Computed values

DFT (LDA) run on rutile TiO2 with 1 Sc for Ti and 1 interstitial Li in 8 formula units, lowest arrangement found, stress-free, space group P-1 (remark: not checked against measurements) finished: computed band gap = 2.10 eV
HSE06 on r2SCAN+rVV10 geometries run on TiO2:La,Cl (α-PbO2 structure, 2 La_Ti and 2 Cl_O per cell of 8 f.u.), lowest in energy of the arrangements tried, cell shape and volume relaxed, space group P21 (remark: not checked against measurements; the α-PbO2-type cell is partly reconstructed; the α-PbO2-type cell's phonons weren't tested) finished: computed band gap = 4.49 eV
DFT-r2SCAN run on Zn and Ge co-doped wurtzite AlN (25% and 25% of cation sites, respectively), fully relaxed Al24Zn12Ge12N48 supercell, one special quasi-random structure (remark: the same calculation in HSE06 missed its lab check) finished: computed band gap (counting any defect levels) = 1.75 eV
r2SCAN+rVV10 run on 180° wall between polar domains on the (11-20) plane of wurtzite SiC, a-plane (armchair) inversion domain boundary, -2% basal-plane biaxial strain (remark: not checked against measurements; small changes of the gap are unreliable) finished: computed band gap (of a single domain, on the supercell's k-mesh) = 2.35 eV, computed band gap (with the walls, on the supercell's k-mesh) = 2.54 eV, valence-band offset relative to a single domain = -0.05 eV, conduction band offset relative to a single domain = 0.14 eV
HSE06 on r2SCAN+rVV10 geometries run on TiO2:Gd,F (α-PbO2 structure, 1 Gd_Ti and 1 F_O per cell of 8 f.u.), lowest in energy of the arrangements tried, cell shape and volume relaxed, space group P1 (remark: not checked against measurements; the α-PbO2-type cell is partly reconstructed; the α-PbO2-type cell's phonons weren't tested; 4f levels left out) finished: computed band gap = 4.27 eV
HSE06 on r2SCAN+rVV10 geometries run on lutetium-doped wurtzite Ga0.75Sc0.25N (16.7% of cation sites), zero external stress, single Ga28Sc12Lu8N48 SQS cell, lowest-lying free (unconstrained) switching path found, 48-f.u. cell finished: computed band gap (at the transition state) = 3.05 eV
HSE06 on r2SCAN+rVV10 geometries run on antipolar Pbca phase of ZrO2 with 3.12% Te substitution on the cation sublattice, fully relaxed Zr31TeO64 supercell, one special quasi-random structure (remark: not checked against measurements) finished: computed band gap (counting any defect levels) = 4.25 eV
DFT-HSE06 run on undoped tetragonal Hf0.25Zr0.75O2 (P42/nmc) with charge-uncompensated vacancies on 4.69% of O sites, fully relaxed Zr24Hf8O61 supercell, one special quasi-random structure (remark: not checked against measurements) finished: computed band gap (counting any defect levels) = 1.54 eV
DFT (LDA) run on La-Mo co-doped m-HfO2 (P21/c), 6.25 cat% La and 3.12 cat% Mo, fully relaxed Hf29La2MoO64 supercell, one special quasi-random structure (remark: not checked against measurements) finished: computed band gap (counting any defect levels) = 1.82 eV
HSE06 on r2SCAN+rVV10 geometries run on wurtzite-type Al0.67Sc0.33N with charge-balanced vacancy concentrations of 2.08% on the cation sublattice and 2.08% on the N sublattice, fully relaxed Al31Sc16N47 supercell, one special quasi-random structure (remark: this method missed its lab check) finished: computed band gap (counting any defect levels) = 2.37 eV
r2SCAN+rVV10 run on tin-doped HfO2, orthorhombic, space group Pbcn (No. 60), 37.5% cation-site doping, fully relaxed Hf20Sn12O64 supercell, one special quasi-random structure (remark: not checked against measurements) finished: computed band gap (counting any defect levels) = 3.95 eV
DD-PBE0 on r2SCAN+rVV10 geometries run on rutile TiO2 with 4 Al_Ti and 2 V_O per 8-f.u. cell, lowest in energy of the arrangements tried, cell shape and volume relaxed, space group P1 (remark: not checked against measurements; the rutile cell is probably only metastable) finished: computed band gap = 4.44 eV
HSE06 on r2SCAN+rVV10 geometries run on 180°-twisted HfS2 bilayer with AbC AcB stacking, out-of-plane pressure of 2 GPa, stacking labeled bottom to top, anions in uppercase (remark: not checked against measurements) finished: computed band gap = 2.03 eV
DFT (LDA) run on polar orthorhombic (Pca21) ZrO2 with Sc on 6.25% of the cation sites and compensating vacancies on 1.56% of the O sites, clamped to the polar phase's (111) plane at -1% biaxial strain, in its own lowest orientation, one quasi-random Zr30Sc2O63 cell (remark: not checked against measurements) finished: computed band gap (counting any defect levels) = 3.36 eV
HSE06 on r2SCAN+rVV10 geometries run on t-Hf0.5Zr0.5O2:Ca (P42/nmc) with 3.12% Ca on the cation sublattice and 1.56% charge-compensating V_O on the O sublattice, polar-phase (111) in-plane lattice, ε∥ = -3%, this phase in its lowest-energy epitaxial orientation, single quasirandom Zr16Hf15CaO63 supercell (remark: not checked against measurements; the tetragonal cell is distorted, and is tetragonal only on average) finished: computed band gap (counting any defect levels) = 5.12 eV
HSE06 on r2SCAN+rVV10 geometries run on yttrium-doped wurtzite GaN (16.7% of cation sites), (0001) thin film, in-plane biaxial strain +2%, one Ga40Y8N48 quasirandom supercell, homogeneous ferroelectric switching along the path through the planar h-BN-like configuration finished: computed band gap (at the transition state) = 2.56 eV